Q: What does transition-state theory on optB88-vdW//r2SCAN+rVV10 give for HfCl4 adsorbed on a full inhibitor layer of butanethiol (bound by BuSH → C4H9S* + ½ H2; 5.7 per nm²), less one molecule per cell, on (0001) face of ruthenium with atomic oxygen adsorbed in one of every four hcp hollows (2×2 periodicity) (1.76 nm² cell, gas at 10 Pa) (remark: not checked against measurements; the reference layer relaxed to a lower form; with estimated vibrations)?
A: The log10 of the equilibrium fractional coverage by the intact molecule at 250 °C, ignoring reactions is -8.5.

Q: What does transition-state theory on rev-vdW-DF2//r2SCAN+rVV10 give for the reaction Ru(EtCp)2 → C14H17Ru* + H* (by C-H scission; Ru(EtCp)2 = bis(ethylcyclopentadienyl)ruthenium) at a full inhibitor layer of acetic acid (bound by AcOH + OH* → C2H3O2* + H2O; 4.1 per nm²) on amorphous MoO₃ slab with a surface OH density of 4.1 per nm², modeling the native oxide on molybdenum (1.46 nm² cell, gas at 10 Pa) (remark: not checked against measurements; a structure isn't fully relaxed; one patch of a glass that a learned potential made; other bonds change too; the reference layer relaxed to a lower form; with estimated vibrations)?
A: The log k_b (base 10, backward reaction, s⁻¹) at 250 °C is 10.0.